Simulation summary

* zirconium(IV) selenide (space group P4_2/nmc): PET-MAD-S 1.6 (machine-learned potential) atomic volume 24.5 Å^3/atom